MgYZn2Pb in I-4m2
functional: PBEsol
bulk modulus: 64 GPa

ZnHg2SSe2 in Imm2
functional: Stillinger-Weber (force field)
bulk modulus: 64 GPa

Nb3MoRu2 in P4/mmm
functional: HSE12s
bulk modulus: 257 GPa

RuTi4 in R-3m
functional: PET-OMat-S (machine-learned potential)
bulk modulus: 132 GPa

ZnCd2 in Fm-3m
functional: HSE06
bulk modulus: 47 GPa

La2RuCuC in P4/mmm
functional: SevenNet-0 (machine-learned potential)
bulk modulus: 85 GPa

ZrSi5C6 in R3
functional: PBEsol
bulk modulus: 202 GPa

BiTl3S4 in I4/mmm
functional: PET-MAD-S 1.6 (machine-learned potential)
bulk modulus: 48 GPa

MgPd2Zn in Cmmm
functional: PBEsol
bulk modulus: 134 GPa

AgLi4Br5 in R3m
functional: PBEsol
bulk modulus: 22 GPa

Mo5ZrGe2 in P-4m2
functional: PBEsol
bulk modulus: 226 GPa

LuY2La3Sb3P3 in Cm
functional: PBEsol
bulk modulus: 72 GPa